| compound | system | theory | remark | binding energy offset of the tantalum 4f7/2 photoemission peak from the substrate's own peak [eV] |
|---|---|---|---|---|
| clean cubic TaN(100) in a distorted geometry | surface Ta atom (bonded to 5 N, and to C of the adsorbate; 0.4 Å below the adsorbate-free surface's top heavy atom; one of 2 alike) beside reacted CF3 (split into CF2 (on Ta) and F (on Ta)), surface coverage 0.65 nm⁻² | PBEsol ΔSCF on r2SCAN+rVV10 geometries | its lab check passed, but had no case like this; the thin slab distorts; the surface is metastable, as it has a lower form; the slab is probably too thin, so it may be 0.4 eV off; other products may be lower | -0.54 |